DFT results

Formula; Symmetry; Case; Method; Remark; Ionization energy [eV]; expt.
(110)-oriented chalcopyrite Sb2SnZn surface; -; 9.0 Å thick layer; PBE; -; 4.53; -
GeSiN2O; P21; (100) surface, 9.6 Å film; WC; -; 6.67; -
(11-20)-oriented Ge2SiSn surface; R3m, No. 160; H-terminated 6.3 Å slab; PBE; -; 4.74; -
BN; Fmm2; sheet, 2 layers; WC; -; 5.88; -
SeTeW; P63mc, No. 186; 2D sheet, N = 2 layers; r²SCAN+rVV10; doubtful; 4.12; -
indium gallium aluminum antimonide (InGaAlSb3); P3m1, No. 156; (11-20) slab, 4.4 Å thick layer; PBE+D3; -; 4.77; -
Ga2Al3P2As3; Cm; (010) surface, 5.9 Å film; SCAN; -; 5.60; -
indium gallium aluminum arsenide (In2GaAl2As5); R3m, No. 160; (11-20) slab, 8.3 Å thick layer; LDA; -; 5.32; -
(100)-oriented As2Ga3P surface; Imm2, No. 44; 6.0 Å thick layer; r²SCAN+D3(BJ)-ATM; -; 5.38; -
(100)-oriented α-PbO2-type O2Sn surface; -; 9.6 Å thick layer; HSE06@PBE; -; 9.31; O2Sn (P42/mnm): ionisation energy = 8.6 eV
gallium sulfide (GaS); -; Cd at the Ga position (CdGa) in a sheet, 1 out of 18; PBE0@PBE; doubtful; 6.97; -
(11-20)-oriented AlAsIn2Sb2 surface; P3m1, No. 156; 4.4 Å thick layer; HSEsol; -; 5.49; -
strontium titanium tin oxide (Sr2TiSnO6); I4/m, No. 87; (100) slab, 11.2 Å thick layer; WC; -; 6.34; -
alpha-quartz SiO2; P3221; (0001) surface, 9.2 Å film; HSEsol; -; 9.68; SiO2 (amorphous): ionisation energy = 9.4 eV
1T-HfS2; P-3m1; sheet, 3 layers; LDA; -; 6.36; -
indium gallium arsenide (InGa2As3); Imm2, No. 44; (100) slab, 4.1 Å thick layer; PBE; -; 5.17; -
scandium indium nitride (ScInN2); R-3m, No. 166; (11-20) slab, 14.8 Å thick layer; r²SCAN+D3(BJ); -; 4.29; -
(110)-oriented thortveitite-type O7Sc2Si2 surface; -; 15.2 Å thick layer; HSE06; -; 8.35; -
tetragonal OSn; -; 2D sheet, N = 4 layers; PBE+D3(BJ); -; 4.20; OSn (P4/nmm): ionisation energy = 4.65 eV (film, p-type, measured in air, photoelectron spectroscopy in air)
lithium zinc phosphide (LiZnP); -; slab model of the (110) surface, roughly 8 angstroms thick; PBEsol; -; 4.05; -
SSe3Zr2; Cm, No. 8; 2D sheet, N = 2 layers; r2SCAN; doubtful; 5.99; -
(11-20)-oriented CdHgSeTe surface; R3m, No. 160; 8.9 Å thick layer; revTPSS; -; 5.27; -
(10-10)-oriented wurtzite HgS surface; -; 3.6 Å thick layer; r²SCAN+D4; -; 5.58; HgS (phase not stated): ionisation energy = 5.9 eV (photoelectric threshold)
(11-20)-oriented Mg3SSeTe surface; P3m1, No. 156; 6.4 Å thick layer; HSE06@PBE; -; 6.13; -
(001)-oriented wolframite-type O4WZn surface; -; 5.0 Å thick layer; PBEsol; -; 7.67; -
indium nitride (InN); -; (10-10) slab, 6.1 Å thick layer; PBEsol; -; 5.24; -
indium aluminum phosphide (InAl4P5); R3m, No. 160; (11-20) slab, 7.8 Å thick layer; PBE; -; 5.66; -
sodium silver oxide (NaAgO); F-43m, No. 216; (110) slab, 6.0 Å thick layer; r2SCAN; -; 3.93; -
(11-20)-oriented AsIn2N surface; P3m1, No. 156; 5.8 Å thick layer; AM05; -; 4.80; -
W3SSe5; -; sheet; PBEsol; doubtful; 5.15; -
Li2AgAlN2; Pmn21; (100) surface, 8.0 Å film; HSE06@PBE; doubtful: the cells may differ in a second way, such as a distortion that only some of them made, so their differences needn't come from the stated change; 4.35; -
BiSbSeTe2; -; sheet; PBEsol; doubtful; 5.32; -